DFT results

According to r²SCAN+rVV10, hexagonal CdH₂O₂ has a largest phonon frequency in the Brillouin zone of 3777 cm^-1, a highest LO phonon frequency at Γ of 3777 cm^-1, an average phonon wavenumber of 815 cm^-1, a first-moment Debye temperature of 1563 K, a largest frequency gap in the phonon band structure of 2808 cm^-1 and a vibrational energy at 0 K of 151.5 meV per atom.
According to r²SCAN+rVV10, La2ZnS4 [Pnma] (at 300 K) has a wavenumber below which modes carry 50% of the heat in a polycrystal with 100 nm grains of 43 cm^-1 and a wavenumber below which modes carry 90% of the heat in a polycrystal with 100 nm grains of 122 cm^-1.
According to r²SCAN+U, CaV2O4 [C2221] has a vib. free energy (50 K) of 68 meV per atom, a vib. free energy (100 K) of 68 meV per atom, a vib. free energy (200 K) of 61 meV per atom, a vib. free energy (298 K) of 48 meV per atom, a vib. free energy (600 K) of -28 meV per atom and a vib. free energy (1000 K) of -185 meV per atom.
At the DFT (r2SCAN) level, rhombohedral Ba₃NaO₆Sb [R3̄c] shows a band center of the strongest IR absorption of 334 cm^-1, an absolute infrared intensity of the most intense band of 1913 km/mol, a total infrared intensity of 6993 km/mol and a highest polar LO phonon frequency of 604 cm^-1.